DFT results

Within r2SCAN, Hf3FeCo2N (Fd-3m) is found to have a shear modulus of 113 GPa and a Young's modulus of 282 GPa.
Within r2SCAN, Mg₇Zn₂Fe₂₁O₃₉N (Cm) is found to have a shear modulus of 74 GPa and a Young's modulus of 194 GPa.